Computed values

compound; symmetry; method; remark; mixing enthalpy with respect to Aea2 SrS₃ and Aea2 SrO₃ [meV/atom]
Sr2SO5; C2; DFT-HSE06; doubtful: it includes the strain energy of another functional's geometry; -291.1